compound, symmetry, functional, volume [Å³ per atom]
Na2InGaTe4, I-42m, TPSSh, 36.7